Computed values

With HSE06-D3(BJ), we obtain for the band of the C-H stretch of CH3 bonded to N (the 4th highest in wavenumber of 6 such; 2 modes per cell) at the reacting site after the step Hf(NMe2)4 → Hf(NMe2)3* + NMe2* on uncovered AlN(101̄0) (0.9 nm² cell) (remark: the product may have lower forms) an intensity-weighted mean harmonic frequency of 3050 1/cm.
With r2SCAN+rVV10, we obtain for the band of the symmetric Ge-H stretch of GeH2 bonded to Ge and Si (one mode per cell) at the reacting site after the step Ge2H6(g) → Ge2H5* + H* (at the two atoms of one dimer (bare Si and bare Si)) on Si(001)-2×1 with all other surface sites capped by H (2.4 nm² cell) (remark: the product may have lower forms) a harmonic vibrational wavenumber ν̃ of 2088 1/cm, an anharmonic frequency (Morse estimate) of 2009 1/cm and a harmonic wavenumber after deuteration (H → D) of 1484 1/cm.
With rev-vdW-DF2, we obtain for the band of the twist of NH2 bonded to Hf and Si (mixed with the rock of NH2 bonded to Hf and Si; one mode per cell) at the reacting site before the step N-Hf(NH2)(NEtMe)2* + NH3 → N-Hf(NH2)2(NEtMe)* + HNEtMe (earlier: Hf(NEtMe)4 binds at N-H and loses NEtMe as HNEtMe, then NH3 replaces the grafted group's NEtMe with NH2, releasing HNEtMe) on β-Si₃N₄(0001) surface terminated with 6.0 NH₂ and 6.0 NH per nm² (1.5 nm² cell) (remark: such values missed their lab check in r2SCAN+rVV10) a harmonic vibrational wavenumber ν̃ of 896 1/cm.
With HSE06 at r2SCAN's lattice, we obtain for the N-Si pair (N_O–Si_Al) in rhombohedral LaAlO₃ (space group R3̄c) (charge +4, C1 symmetry, local vibrational mode: the 3rd highest of 5 found about its light atoms, shared by the defect's N and Si) (remark: its lab check passed, but had no case like this) an ω_harm of 1027 1/cm.
Calculations on the band of the skeletal bend at N bonded to two C, Hf and Si (mixed with the skeletal bend at Si bonded to two C, N and O; Hf-O stretch of O bonded to Hf and Si; one mode per cell) at the reacting site after the step O-H* + SiMe2(NMe2)2 → O-SiMe2(NMe2)* + HNMe2 on hydroxylated (1̄11)-oriented monoclinic HfO₂ surface with 2.3 × 10¹⁴ terminal and 2.3 × 10¹⁴ bridging OH per cm² (1.3 nm² cell) with rev-vdW-DF2 (remark: such values missed their lab check in r2SCAN+rVV10; the product may have lower forms) yield a harmonic vibrational wavenumber ν̃ of 450 1/cm.
With RPBE, we obtain for C on S's site next to Ti on Mo's site in 2H-MoS2 (space group P63/mmc) (2H polytype, at the measured lattice, charge 0, Cs symmetry, local vibrational mode: the 3rd highest of 3) (remark: may lie within the host's longitudinal optical band) an ω_harm of 482 1/cm.
With PBEsol at r2SCAN's lattice, we obtain for P on In's site in zinc-blende InP (space group F-43m) (charge +1, Td symmetry, local vibrational mode: the highest of 4, mostly of atoms other than the defect's P, 2-fold degenerate, in a phonon gap) (remark: its lab check passed, but had no case like this; the structure changed as it relaxed; the cell may be too small) a vibrational wavenumber in the harmonic approximation using a cell with 64 sites and a single k point of 275 1/cm.
Calculations on the band of the bend of OH bonded to Si (mixed with the Si-O stretch of OH bonded to Si; 3 modes per cell) at the reacting site after the step O-HfCl3* + O → O-HfOCl2* + Cl (earlier: HfCl4 binds at O-H and loses Cl as HCl) on hydroxylated α-cristobalite SiO₂(101) (single silanols, 4.9 OH/nm²) (1.6 nm² cell) with GGA-PBEsol (remark: such values missed their lab check in r2SCAN+rVV10; the product may have lower forms) yield an intensity-weighted mean harmonic frequency of 908 1/cm.
With GGA-PBEsol, we obtain for the band of the Ga-O stretch of OH bonded to Ga (the lower in wavenumber of 2 such; one mode per cell) at the reacting site before the step O-H* + SiMe3(NMe2) → O-SiMe3* + HNMe2 on amorphous InGaZnO₄ surface with 6.9 OH groups per nm² (1.2 nm² cell) (remark: such values missed their lab check in r2SCAN+rVV10; one small patch, and a learned potential made the glass) a harmonic vibrational wavenumber ν̃ of 606 1/cm.
With rev-vdW-DF2, we obtain for the band of the rock of CH3 bonded to Ru (2 modes per cell) at the reacting site after the step Pt(MeCp)Me3 → Pt(MeCp)Me2* + Me* on p(2×2)-O on Ru(0001) at a quarter monolayer in hcp hollows (1.0 nm² cell) (remark: such values missed their lab check in r2SCAN+rVV10; the product may have lower forms) an intensity-weighted mean harmonic frequency of 674 1/cm.
Calculations on the Al-vacancy pair (Al_Si–V_O) in sinoite (Si₂N₂O) (charge -1, C1 symmetry, local vibrational mode: the highest of 2, mostly of atoms other than the defect's Al, in a phonon gap) with PBEsol at r2SCAN's lattice (remark: its lab check passed, but had no case like this) yield an ω_harm of 856 1/cm.
With PBEsol at r2SCAN's lattice, we obtain for La on Hf's site next to interstitial H in HfZrO4 (space group Pc) (polar orthorhombic phase, Hf and Zr in alternate (001) planes, charge -2, C1 symmetry, local vibrational mode: the highest of 3) an ω_harm of 1413 1/cm.
Calculations on Mg-site B in rock-salt MgO (charge 0, C3v symmetry, local vibrational mode: the highest of 2) with PBEsol at r2SCAN's lattice (remark: its lab check passed, but had no case like this) yield an ω_harm of 702 1/cm.
With r2SCAN+rVV10, we obtain for the band of the Mo-C stretch of CH3 bonded to Mo and Si (mixed with the skeletal bend at Si bonded to three C and three Mo; one mode per cell) at the reacting site before the step F* + SiMe3* → SiMe3F (earlier: SiMe3F dissociates at its bond to F) on bare molybdenum (110) substrate (1.1 nm² cell) (remark: such values missed their lab check in r2SCAN+rVV10) a harmonic vibrational wavenumber ν̃ of 336 1/cm and a harmonic wavenumber after deuteration (H → D) of 293 1/cm.
Calculations on the band of the rock of CH3 bonded to N (the 2nd highest in wavenumber of 4 such; one mode per cell) at the reacting site after the step SiMe3(NMe2) → SiMe3* + NMe2* on bare gold (111) substrate (1.2 nm² cell) with rev-vdW-DF2 (remark: such values missed their lab check in r2SCAN+rVV10; the real surface's full reconstruction is left out; the product may have lower forms) yield a harmonic vibrational wavenumber ν̃ of 1083 1/cm.
With r2SCAN+rVV10, we obtain for the band of the bend of OH bonded to two Zr (the 2nd highest in wavenumber of 4 such; 4 modes per cell) on hydroxylated (001) face of monoclinic-phase ZrO₂ with bridge-bonded OH at an areal density of 7.5 nm⁻² (1.1 nm² cell) (remark: such values missed their lab check in r2SCAN+rVV10) an intensity-weighted mean harmonic frequency of 697 1/cm and a harmonic wavenumber after deuteration (H → D) of 521 1/cm.
With r2SCAN+rVV10, we obtain for a gain peak (mostly the Si-H stretch of SiH bonded to two Ge and Si) in the infrared difference spectrum (after less before, reacting groups only, field normal to the surface, 20 cm-1 line width) of the step SiH3CH3(g) → SiH2CH3* + H* (at the two atoms of one dimer (bare Si and bare Si)) on 2×1 reconstruction of clean Si₀.₂₅Ge₀.₇₅(001) (2.5 nm² cell) (remark: the product may have lower forms) a harmonic vibrational wavenumber ν̃ of 2149 1/cm.
Calculations on the band of the O-H stretch of hydrogen-bonded OH bonded to two Al (the higher in wavenumber of 2 such; one mode per cell) at the reacting site before the step O-H* + O-HfCl3* → (O)2HfCl2* + HCl (earlier: HfCl4 binds at O-H and loses Cl as HCl) on hydroxylated (0001) surface of α-Al₂O₃ at a bridging OH coverage of 15.3 nm⁻² (1.4 nm² cell) with r2SCAN+rVV10 (remark: such values missed their lab check in r2SCAN+rVV10) yield a harmonic vibrational wavenumber ν̃ of 3709 1/cm and a harmonic wavenumber after deuteration (H → D) of 2701 1/cm.
Calculations on the band of the bend of SH bonded to three Zn (the lower in wavenumber of 2 such; one mode per cell) at the reacting site after the step S-H* + HfCl4 → S-HfCl3* + HCl on mixed adlayer of H₂S, SH and H on sphalerite-structure ZnS(110), formed by adsorbing one molecule per top-layer Zn and dissociating a third of the molecules (1.2 nm² cell) with GGA-PBEsol (remark: the product may have lower forms; less sure, as it couples to atoms that were held) yield a harmonic vibrational wavenumber ν̃ of 606 1/cm.
Calculations on the vacancy-H pair (V_P–Hᵢ) in zinc-blende GaP (charge 0, C2v symmetry, local vibrational mode: the highest of 3) with RPBE at r2SCAN's lattice (remark: the cell may be too small; may depend on the cell's size and k-points; rough, as the stretch pulls hard on its neighbours) yield an ω_harm of 898 1/cm.
With r²SCAN, we obtain for the S-F pair (S_Ge–Fᵢ) in diamond-cubic Ge (at the measured lattice, charge +1, C3v symmetry, local vibrational mode: the only one, mainly a stretch of Ge-F) (remark: the cell may be too small) an ω_harm of 465 1/cm and a vibrational wavenumber in the harmonic approximation using a cell with 64 sites and a single k point of 454 1/cm.
Calculations on the Ag-Li pair (Ag_Zn–Liᵢ) in wurtzite ZnO (charge 0, Cs symmetry, local vibrational mode: the 3rd highest of 6, in a phonon gap) with HSE06 at r2SCAN's lattice (remark: its lab check passed, but had no case like this) yield an ω_harm of 369 1/cm.
With RPBE at r2SCAN's lattice, we obtain for B on Ga's site next to O on As's site in zinc-blende GaAs (space group F-43m) (charge +1, Cs symmetry, local vibrational mode: the 2nd highest of 4) (remark: the structure may be metastable in r2SCAN) a vibrational wavenumber in the harmonic approximation using a cell with 64 sites and a single k point of 526 1/cm.
Calculations on the band of the O-H stretch of weakly hydrogen-bonded OH bonded to three La (2 modes per cell) at the reacting site after the step O-H* + MoO2Cl2 → O-MoO2Cl* + HCl on hexagonal La₂O₃(0001) hydroxylated to 10.0 OH groups per nm² (1.2 nm² cell) with rev-vdW-DF2 (remark: such values missed their lab check in r2SCAN+rVV10; one of several forms of this termination; the product may have lower forms) yield an intensity-weighted mean harmonic frequency of 3629 1/cm.